DFT results

PbSnGe₂Te₄ (space group No. 160), temperature: 600, bands: hse06, carriers: electrons, doping: 19 by strained cells' levels (r2SCAN, without spin-orbit coupling) => deformation potential Ξ of the conduction band 2.5 eV
tungsten molybdenum oxide WMoO₆ (space group No. 146), temperature: 900, bands: hse06, carriers: electrons, doping: 19 by strained cells' levels (r2SCAN, without spin-orbit coupling) => deformation potential Ξ of the conduction band 1.2 eV
thallium nickel oxide Tl₂Ni₂O₇ (space group No. 5) by strained cells' levels (r2SCAN, without spin-orbit coupling) => deformation potential Ξ of the conduction band 3.4 eV
corundum-type indium oxide (space group No. 167), temperature: 900, bands: hse06, carriers: electrons, doping: 19 by strained cells' levels (r2SCAN, without spin-orbit coupling) => deformation potential Ξ of the conduction band 6.1 eV
Mg₃AsP (space group No. 156), temperature: 900, bands: hse06, carriers: electrons, doping: 19 by strained cells' levels (r2SCAN, without spin-orbit coupling) => deformation potential Ξ of the conduction band 2.6 eV
SbSe (space group No. 64), temperature: 600, bands: hse06, carriers: electrons, doping: 19 by strained cells' levels (r2SCAN, without spin-orbit coupling) => deformation potential Ξ of the conduction band 3.7 eV
AgAuSiSe₃ (space group No. 9), temperature: 600, bands: hse06, carriers: electrons, doping: 19 by strained cells' levels (r2SCAN, without spin-orbit coupling) => deformation potential Ξ of the conduction band 2.2 eV
indium(III) selenide (space group No. 9), temperature: 600, bands: hse06, carriers: electrons, doping: 19 by strained cells' levels (r2SCAN, without spin-orbit coupling) => deformation potential Ξ of the conduction band 2.6 eV
zinc antimonide ZnSb₂ (space group No. 92), temperature: 600, bands: hse06, carriers: electrons, doping: 19 by strained cells' levels (r2SCAN, without spin-orbit coupling) => deformation potential Ξ of the conduction band 1.7 eV
Mg7Sn2Sb2 (space group R-3m), temperature: 300, bands: hse06, carriers: electrons, doping: 19 by strained cells' levels (r2SCAN, without spin-orbit coupling) => deformation potential Ξ of the conduction band 2.8 eV
CuGaGeTe₄ (space group No. 82), temperature: 600, bands: hse06, carriers: electrons, doping: 19 by strained cells' levels (r2SCAN, without spin-orbit coupling) => deformation potential Ξ of the conduction band 0.9 eV
gallium arsenide, temperature: 300, bands: hse06, carriers: electrons, doping: 18 by strained cells' levels (r2SCAN, without spin-orbit coupling) => deformation potential Ξ of the conduction band 9.1 eV
Bi2OSe2 (space group P4/nmm), temperature: 600, bands: hse06, carriers: electrons, doping: 19 by strained cells' levels (r2SCAN, without spin-orbit coupling) => deformation potential Ξ of the conduction band 5.3 eV
orthorhombic antiperovskite Ba₃SiO, temperature: 600, bands: hse06, carriers: electrons, doping: 19 by strained cells' levels (r2SCAN, without spin-orbit coupling) => deformation potential Ξ of the conduction band 2.4 eV
NaBiSe2 (space group Fd-3m), temperature: 600, bands: hse06, carriers: electrons, doping: 19 by strained cells' levels (r2SCAN, without spin-orbit coupling) => deformation potential Ξ of the conduction band 2.1 eV
platinum(II) iodide (space group No. 58), temperature: 600, bands: hse06, carriers: electrons, doping: 19 by strained cells' levels (r2SCAN, without spin-orbit coupling) => deformation potential Ξ of the conduction band 0.5 eV
Cu2MgGeTe4 (space group I-42m), temperature: 600, bands: hse06, carriers: electrons, doping: 19 by strained cells' levels (r2SCAN, without spin-orbit coupling) => deformation potential Ξ of the conduction band 3.4 eV
silver gold tin phosphide Ag₂AuSn₅P₆ (space group No. 8) by strained cells' levels (r2SCAN, without spin-orbit coupling) => deformation potential Ξ of the conduction band 2.5 eV
Se₈S (space group No. 5) by strained cells' levels (r2SCAN, without spin-orbit coupling) => deformation potential Ξ of the conduction band 4.1 eV
Sn₂TeSe (space group No. 26), temperature: 600, bands: hse06, carriers: electrons, doping: 19 by strained cells' levels (r2SCAN, without spin-orbit coupling) => deformation potential Ξ of the conduction band 4.1 eV
zincospiroffite (Zn₂Te₃O₈), temperature: 900, bands: hse06, carriers: electrons, doping: 19 by strained cells' levels (r2SCAN, without spin-orbit coupling) => deformation potential Ξ of the conduction band 1.6 eV
Si2Te3 (space group C2), temperature: 600, bands: hse06, carriers: electrons, doping: 19 by strained cells' levels (r2SCAN, without spin-orbit coupling) => deformation potential Ξ of the conduction band 1.2 eV
BaCu₂SnTe₂Se₂ (space group No. 152), temperature: 600, bands: hse06, carriers: electrons, doping: 19 by strained cells' levels (r2SCAN, without spin-orbit coupling) => deformation potential Ξ of the conduction band 3.8 eV
calcium zinc arsenide CaZn₂As₂ (space group No. 164), temperature: 600, bands: hse06, carriers: electrons, doping: 19 by strained cells' levels (r2SCAN, without spin-orbit coupling) => deformation potential Ξ of the conduction band 6.7 eV
NaInSb₃As (space group No. 62), temperature: 600, bands: hse06, carriers: electrons, doping: 19 by strained cells' levels (r2SCAN, without spin-orbit coupling) => deformation potential Ξ of the conduction band 3.1 eV
PbGe₂Te₃ (space group No. 156), temperature: 900, bands: hse06, carriers: electrons, doping: 19 by strained cells' levels (r2SCAN, without spin-orbit coupling) => deformation potential Ξ of the conduction band 3.1 eV
copper scandium telluride CuScTe₂ (space group No. 156), temperature: 900, bands: hse06, carriers: electrons, doping: 19 by strained cells' levels (r2SCAN, without spin-orbit coupling) => deformation potential Ξ of the conduction band 1.1 eV
lanthanum phosphide (space group No. 194), temperature: 900, bands: hse06, carriers: electrons, doping: 19 by strained cells' levels (r2SCAN, without spin-orbit coupling) => deformation potential Ξ of the conduction band 4.8 eV
NaAg₃NiPdO₆ (space group No. 161), temperature: 600, bands: hse06, carriers: electrons, doping: 19 by strained cells' levels (r2SCAN, without spin-orbit coupling) => deformation potential Ξ of the conduction band 3.1 eV
copper(III) oxide (space group No. 43), temperature: 900, bands: hse06, carriers: electrons, doping: 19 by strained cells' levels (r2SCAN, without spin-orbit coupling) => deformation potential Ξ of the conduction band 2.4 eV
InSbSi₂Te₆ (space group No. 146), temperature: 600, bands: hse06, carriers: electrons, doping: 19 by strained cells' levels (r2SCAN, without spin-orbit coupling) => deformation potential Ξ of the conduction band 0.8 eV
sodium silver antimonide Na₂AgSb (space group No. 63), temperature: 600, bands: hse06, carriers: electrons, doping: 19 by strained cells' levels (r2SCAN, without spin-orbit coupling) => deformation potential Ξ of the conduction band 1.7 eV